Calculated properties

compound	space group	system	theory	remark	result
D019 Mn3Ga	-	point defect Co_Ga, 1 in 6	HSE06	not the ground state	density of states within about 0.4 eV of the Fermi energy 0.376 states/eV per atom; spin polarization around the Fermi energy -29.80 %; net spin magnetic moment per cell 73.97 μ_B; maximum spin magnetic moment on a single atom 4.125 μ_B
Mg4ZnIn5	P-1	neutral Mg interstitial, 30-atom cell	r2SCAN	doubtful: a label or description may not fit the structure that was computed	density of states within about 0.4 eV of the Fermi energy 0.352 states/eV per atom
hexagonal LaYSc6 intermetallic	P-6m2	neutral point defect Vac_Sc (site 2 of 2), 24-atom cell	r²SCAN+SOC	-	density of states within about 0.4 eV of the Fermi energy 1.565 states/eV per atom
hexagonal Ba5Sb3 (barium antimonide)	P6_3/mcm	neutral point defect Sb_i, 32-atom cell	vdW-DF2	-	density of states within about 0.4 eV of the Fermi energy 0.245 states/eV per atom
1T-TaS2	P-3m1	In substituting for Ta, 1 in 9	HSE06	-	density of states within about 0.4 eV of the Fermi energy 0.364 states/eV per atom
orthorhombic ordered Hf0.5Ti0.5WO4	Cmm2	neutral point defect H_i, 24-atom cell	PBEsol	-	density of states within about 0.4 eV of the Fermi energy 0.397 states/eV per atom
rhombohedral MoAl5 intermetallic	R-3c	vanadium atom occupying a Mo lattice site, 1 in 8	MS-B86bl	-	density of states within about 0.4 eV of the Fermi energy 0.245 states/eV per atom
tetragonal Fe13Co3 intermetallic	P4/mmm	-	r²SCAN+rVV10	-	density of states within about 0.4 eV of the Fermi energy 0.551 states/eV per atom; spin polarization around the Fermi energy -48.29 %; maximum spin magnetic moment on a single atom 2.837 μ_B
orthorhombic Mg6Sc11MnSi12 (magnesium scandium manganese silicide)	Amm2	-	r2SCAN	-	density of states within about 0.4 eV of the Fermi energy 0.380 states/eV per atom; spin polarization around the Fermi energy 7.42 %; maximum spin magnetic moment on a single atom 4.065 μ_B
orthorhombic Y2AuZn7 intermetallic	C222	point defect In_Zn (site 2 of 5), 1 in 21	r2SCAN	-	density of states within about 0.4 eV of the Fermi energy 0.493 states/eV per atom
orthorhombic URuB4 (uranium ruthenium boride)	Cmmm	-	PBEsol+SOC	-	density of states within about 0.4 eV of the Fermi energy 0.868 states/eV per atom
Ti4Ru3Ag	Fmmm	-	PBEsol	-	density of states within about 0.4 eV of the Fermi energy 0.675 states/eV per atom
hexagonal Ba5Ga5Si (barium gallium silicide)	P-6m2	neutral point defect Vac_Ga (4-fold site), 33-atom cell	PBEsol	-	density of states within about 0.4 eV of the Fermi energy 0.466 states/eV per atom
B2 CoAl	-	point defect Ni_Co, 1 in 16	MS-B86bl	-	density of states within about 0.4 eV of the Fermi energy 0.511 states/eV per atom
tetragonal WMo14Al intermetallic	P4/mmm	neutral point defect O_i, 32-atom cell	HSE06	-	density of states within about 0.4 eV of the Fermi energy 0.423 states/eV per atom
Sc5Al3	C2/m	-	r2SCAN	-	density of states within about 0.4 eV of the Fermi energy 0.939 states/eV per atom
tetragonal Pb2CdS2Se	I4/mmm	point defect Ga_Pb, 1 in 10	r2SCAN	-	density of states within about 0.4 eV of the Fermi energy 0.160 states/eV per atom
rock salt InTe	-	point defect Al_In, 1 in 16	r²SCAN+SOC	-	density of states within about 0.4 eV of the Fermi energy 0.426 states/eV per atom
tetragonal Ta2NbIr intermetallic	P4_2/mmc	point defect Ag_Ir, 1 in 8	HISS	-	density of states within about 0.4 eV of the Fermi energy 0.477 states/eV per atom
SrCa2Zn2Ga2	R-3m	neutral Ga interstitial, 28-atom cell	r2SCAN	-	density of states within about 0.4 eV of the Fermi energy 0.354 states/eV per atom
tetragonal Mg2AuIn intermetallic	P4/mmm	-	PBEsol	-	density of states within about 0.4 eV of the Fermi energy 0.348 states/eV per atom
TiCu2Al	Fm-3m	Ta substituting for Ti, 1 in 8	PBEsol	-	density of states within about 0.4 eV of the Fermi energy 0.465 states/eV per atom
TaWS4	Pmmn	neutral S vacancy (next to 2 Ta and 1 W), 24-atom cell	HISS	-	density of states within about 0.4 eV of the Fermi energy 0.172 states/eV per atom
tetragonal Hf3TaMn4 intermetallic	P4/mmm	-	r²SCAN+rVV10	-	density of states within about 0.4 eV of the Fermi energy 0.874 states/eV per atom; spin polarization around the Fermi energy -60.96 %; maximum spin magnetic moment on a single atom 1.563 μ_B
tetragonal CaCu4Si3 (calcium copper silicide)	P4/mmm	point defect Sb_Si (5-fold site), 1 in 12	vdW-DF2	-	density of states within about 0.4 eV of the Fermi energy 0.341 states/eV per atom
cubic Y6LuGaO (yttrium lutetium gallium oxide)	F-43m	-	HSE06	-	density of states within about 0.4 eV of the Fermi energy 0.569 states/eV per atom
hexagonal CaPd12 intermetallic	P6/mmm	point defect Cd_Pd (15-fold site), 2.78% Cd	r²SCAN+SOC	-	density of states within about 0.4 eV of the Fermi energy 1.235 states/eV per atom
B2 CoFe	Pm-3m	Sc substituting for Co, 3.7% Sc	vdW-DF2	-	density of states within about 0.4 eV of the Fermi energy 0.961 states/eV per atom; spin polarization around the Fermi energy -67.62 %; net spin magnetic moment per cell 116 μ_B; maximum spin magnetic moment on a single atom 2.752 μ_B
monoclinic Sc3SbSe2	C2/c	point defect S_Se (site 1 of 2), 1 in 12	r²SCAN+SOC	-	density of states within about 0.4 eV of the Fermi energy 0.510 states/eV per atom
2H-NbS2	P6_3/mmc	point defect P_S, 6.25% P	rVV10	doubtful: the cells may differ in a second way, such as a distortion that only some of them made, so their differences needn't come from the stated change	density of states within about 0.4 eV of the Fermi energy 0.588 states/eV per atom
tetragonal Y5Sc3 intermetallic	P4mm	neutral point defect Sc_i, 32-atom cell	r²SCAN+SOC	-	density of states within about 0.4 eV of the Fermi energy 1.589 states/eV per atom
Ca2MgAl3	R-3m	In substituting for Al, 1 in 24	HSE06	-	density of states within about 0.4 eV of the Fermi energy 0.447 states/eV per atom